With DFT-HSE06, we obtain for O-site N in bixbyite In₂O₃ (charge +2, spin 1/2, about C1 symmetry, nucleus: O with 1 N at 1.39 Å and 2 In at 2.21 to 2.48 Å, 1.39 Å from the atom with the most spin) an integrated p spin density inside the atomic PAW sphere of 0.214 electrons. With DFT-r2SCAN, we obtain for an ordered alloy with Bi on 1 of 8 P sites in InP (F4̄3m) (neutral In8P7Bi cell of symmetry F-43m, in shear on (111) along [11-2], other stresses relaxed) an energy increase ΔE relative to the unsheared crystal at 1.4% shear strain of 0.4 meV/atom, an energy increase ΔE relative to the unsheared crystal at 3.5% shear strain of 2.4 meV/atom, an energy increase ΔE relative to the unsheared crystal at 7% shear strain of 9.3 meV/atom, an energy increase ΔE relative to the unsheared crystal at 10.5% shear strain of 20.1 meV/atom, an energy increase ΔE relative to the unsheared crystal at 14% shear strain of 34.3 meV/atom and an energy increase ΔE relative to the unsheared crystal at 17.5% shear strain of 51.2 meV/atom. Calculations on Hf-site K in ordered Hf₀.₅Zr₀.₅O₂ (Cmmm) with DFT-HSE06 (remark: this charge state isn't settled) yield a K–O nearest-neighbour bond length for charge +1 of 2.37 Å, a K off-site displacement, q = +1 of 0.47 Å, a K–O nearest-neighbour bond length for charge -3 of 2.32 Å and a K off-site displacement, q = -3 of 0.04 Å. With r2SCAN ΔSCF on HSE06 geometries, we obtain for an O atom (bonded to 1 Si at 1.60 Å and 1 P at 1.61 Å with an angle of 146°; bonded to the added P; 2.9 Å into the amorphous SiO2 from the interface) at a Si dangling bond (backed by three O) with P in place of the Si (charge 0; 4.3 Å into the amorphous SiO2 from the interface) in a stack of SiO2 on Si(110) (remark: atoms' shifts narrowly missed their lab check; one small model of the interface) an O 1s binding energy shift with respect to the same atom without the defect of 0.00 eV. Calculations on the reaction O-H* + Si2Cl6 → O-Si(SiCl3)Cl2* + HCl (first ligand exchange; SiCl3 = trichlorosilyl) on a-Al₂O₃ surface, OH coverage 7.2 nm⁻² (1.11 nm² cell) with transition-state theory on HSE06-D3(BJ)//r2SCAN+rVV10 (remark: r2SCAN+rVV10 missed its lab check on barriers; a higher saddle may lie on the way; one patch of a glass that a learned potential made; other bonds change too) yield a log10(k/s⁻¹) from the adsorbed state at 100 °C of 11.0, a log10(k/s⁻¹) from the adsorbed state at 200 °C of 11.3, a log10(k/s⁻¹) from the adsorbed state at 300 °C of 11.6 and a log10(k/s⁻¹) from the adsorbed state at 400 °C of 11.7. Calculations on the reaction Hf(C2H5)3* + F* + Zn(C2H5)2(g) → Hf(C2H5)4* + ZnF(C2H5)(g) at the added Hf atom (originally bonded to 6 F) on HfF₄(100) + 1 HfF₄ unit (1.52 nm² cell) with rev-vdW-DF2//r2SCAN+rVV10 (remark: not checked against measurements) yield a ligand uptake energy (negative = exothermic) of 1.77 eV. Calculations on the SiH₂(SiH₃)-H cluster (silicon model) with its Si-H bond oxidized by H₂O₂ and NH₃ in aqueous solution (3 further explicit waters, etchant at 1 mol/L, its parts already together, an alternative to the lowest path found, one-step oxidation) with DLPNO-CCSD(T)/CBS//B3LYP-D4 plus ωB97M-V/SMD solvation (remark: this method missed its lab check) yield a ΔG‡ at 25 °C (maximum rise in G from the reactants or any prior minimum) of 102.6 kJ/mol. Calculations on the removal of one surface atom as SiF3(g) on 4H-SiC(000-1), with one H on each top C atom, after adsorbing 4.1 HF per nm² (0.98 nm² cell) with RPBE//r2SCAN+rVV10 (remark: not checked against measurements; a rebuilt layer, which a real surface needn't reach; an upper bound; on the hexagonally stacked one of this polytype's two terraces) yield a lowest-energy removal cost among the sites examined, any ligands taken off the surface of 3.16 eV. Calculations on a defect pair of the H interstitial and As-site Si in cubic BAs (F4̄3m) (charge 0, atom: B with 1 Si at 2.00 Å and 3 As at 2.06 to 2.08 Å, 2.0 Å from the defect) with HSE06 ΔSCF on r2SCAN geometries (remark: such values missed their lab check, which had only other elements; one k-point can split like atoms by about 0.3 eV) yield a B 1s core-level shift (CLS) referenced to the ideal bulk crystal of -0.55 eV. Calculations on the reaction 1/2 I2(g) → I(surface) on I-covered Si(100) at 8.5 I atoms/nm², starting from the clean p(2×2) buckled-dimer surface (1.18 nm² cell) with RPBE//r2SCAN+rVV10 (remark: r2SCAN+rVV10 missed its lab check on metals; a rebuilt layer, which a real surface needn't reach) yield a mean energy of reaction for building up this coverage from zero of -0.86 eV and a mean ΔE_rxn from 6.8 nm⁻² up to this coverage of 0.85 eV. Calculations on Mg on C's site next to a vacancy of C in C (Fd-3m) (charge -3, spin 1/2, about Ci symmetry, nucleus: C with 4 C at 1.53 to 1.55 Å, 3.86 Å from the atom with the most spin, mean of 2 alike) with PBEsol on HSE06 geometries (remark: not a gapped ground state in this method) yield an isotropic ¹³C hyperfine coupling constant of 6.17 MHz, a dipolar ¹³C hyperfine coupling constant T (A∥ = a_iso + 2T) of 1.24 MHz and a Voronoi spin population of the atom of 0.009 electrons. With DFT-HSE06, we obtain for Ge-site Hg in argutite (GeO₂) (net spin 1 μB at charge +1 and 2 μB at charge 0) a (+/0) charge transition level above the VBM of 0.53 eV and a (+/0) charge transition level below the CBM of 3.24 eV. With HSE06 on r2SCAN geometries, we obtain for an In atom (neighbours O at 2.12, 2.13, 2.17, 2.19 and 2.22 Å; H at 2.05 Å; nearest metal In at 2.97 Å; 2.05 Å from the defect) at an O vacancy holding one H (charge 0; as H on metal; the missing O was bonded to 2 In and 2 Ga; nearest metals Ga at 1.8 Å, In at 2.0 Å, In at 2.3 Å, Ga at 2.5 Å and Ga at 3.7 Å) in amorphous In-Ga oxide (In:Ga = 1:2) (remark: a learned potential made the glass; it may ionize in a larger cell; this form is never the stable one in HSE06) a l = 0 component of the spin population in the atom's PAW augmentation sphere of 0.005 electrons, a p component of the local spin magnetization in the PAW sphere of 0.004 electrons and a d-projected spin population within the atomic PAW sphere of 0.002 electrons. With DFT-r2SCAN, we obtain for Si on Ru's site at the top of the slip by [001] on (110) in RuAl (Pm-3m) (remark: this method probably overstates the magnetism) a magnetic moment of the silicon atom on the lattice site closest to the fault of 0.00 μB and a magnetic moment of Si far from the fault of 0.00 μB. Calculations on Au hopping between interstitial positions in anatase (TiO₂) (path: the lowest for long-range travel, charge +1) with DFT-HSE06 (remark: not checked against measurements) yield a migration barrier Em of 1.09 eV, a migration volume (positive if pressure raises the barrier) of 3.2 Å^3, a dE_m/dε for in-plane biaxial strain, (001) plane (ε > 0 in tension) of -76 meV/%, a smallest signed change in migration barrier per unit tensile strain over all orientations, uniaxial stress along [100] of -176 meV/% and a highest change in migration barrier per unit tensile strain over all orientations, uniaxial stress along [100] of 116 meV/%. Calculations on gaseous GaMe2(iPr) (name: isopropyldimethylgallium) with binary-encounter-Bethe (BEB) theory on G0W0 levels//ωB97X-D3(BJ) (remark: not checked against measurements) yield a total EI cross section (70 eV) of 19.0 Å², a total EI cross section (100 eV) of 18.4 Å², a total EI cross section (200 eV) of 14.6 Å², a total EI cross section (500 eV) of 8.74 Å² and a total EI cross section (1000 eV) of 5.39 Å². With r2SCAN+rVV10, we obtain for the reaction Al-O + CH3OH → Al-OCH3 + H-O of one molecule with one Al-O bond in LaAlO₃ glass (at one 1.81 Å bond picked as typical, with the attacked Al bonded to 4 O, and the leaving O to 2 Al and 2 La at angles of 94°, 97° and 158° to the bond, with the molecule beside it, before it reacts) (remark: a learned potential made the glass; other bonds change too) a QTAIM charge of the attacked Al center of 2.46 e, a net Bader charge on the departing O of -1.61 e, a Bader charge on the O atom of the molecule of -1.25 e and a Bader charge of the transferred hydrogen of 0.62 e. Calculations on interstitial Zr in amorphous TaC (relaxed from the largest voids, mean over sites) with RPBE on r2SCAN geometries (remark: not checked against measurements; a learned potential made the glass; an estimate, as the glass settled further at some sites; the glass settled further at some sites) yield a solution energy relative to bulk Zr of -1.70 eV. With DFT-r2SCAN, we obtain for an O atom (bonded to 1 In, 1 Ga and 1 Zn at 1.89 to 2.09 Å) in amorphous indium gallium zinc oxide with an atomic ratio of In:Ga:Zn = 2:3:1 (defect-free, quenched sample 7) (remark: such values missed their lab check; a learned potential made the glass) a ¹⁷O quadrupolar coupling constant C_Q of -3.96 MHz and a quadrupole asymmetry parameter η of 0.73. Calculations on the precursor complex in the gas-phase ligand metathesis of Ta(C₂H₅)F₄ with Zn(C₂H₅)₂ giving Ta(C₂H₅)₂F₃ and Zn(C₂H₅)F (singlet) with PBE0-D3(BJ)//ωB97X-D3(BJ) (remark: not checked against measurements) yield an enthalpy change from the free reactants at 298 K of -22.8 kJ/mol. Calculations on the product complex of the gas-phase ligand exchange Ni(CH2CHCH2)Cp + SiH(CH3)3 → NiHCp + Si(CH2CHCH2)(CH3)3 (singlet) with ωB97X-D3(BJ) yield a distance between the Si and C atoms that become bonded in the reaction of 1.89 Å and a Mayer bond order (MBO) of the Si–C bond created during the reaction of 1.03. With DFT-PBEsol, we obtain for the band of the Si-O stretch of OH bonded to Mg and Si (one mode per cell) at the reacting site after the step Mg-O-H* + Hf(NMe2)4 → Mg-O-Hf(NMe2)3* + HNMe2 (earlier: MgCp2 binds at O-H and loses Cp as CpH, then H2O replaces the grafted group's Cp with OH, releasing CpH) on α-cristobalite SiO2(101) with 4.9 single silanols per nm² (1.6 nm² cell) (remark: not checked against measurements; the product may have lower forms; rough, from few k-points) an in-plane IR intensity per cell (x + y) of 180 km/mol. With r2SCAN+rVV10, we obtain for the band of the bend of GeH bonded to three Ge (2 modes per cell) at the reacting site before the step Ge-H* + SiMe3(NMe2) → Ge-NMe2* + SiHMe3 on Ge(100)-(2×1), with one H on each dimer atom (1.3 nm² cell) (remark: not checked against measurements) an IR intensity per cell with the field normal to the surface of 0.3 km/mol. Calculations on the ligand transfer F* + Zn(C2H5)2 → C2H5* + ZnF(C2H5), which hands C2H5 to a top Zr atom (originally bonded to 5 F and 3 O) on fluorinated (1̄11) surface of monoclinic ZrO₂ with 18.0 F atoms per nm² (1.33 nm² cell) with r2SCAN+rVV10 (remark: not checked against measurements; the starting site has a lower form; the surface is metastable, as it has a lower form) yield a binding energy of the reactant on the surface before reaction (negative if bound) of -0.60 eV, a reaction energy at infinite separation of both reactants and products of 1.00 eV, an energy of the adsorbed product state with respect to the separated reactants of -0.10 eV and a desorption energy (E_des) of the gas-phase product of 1.10 eV.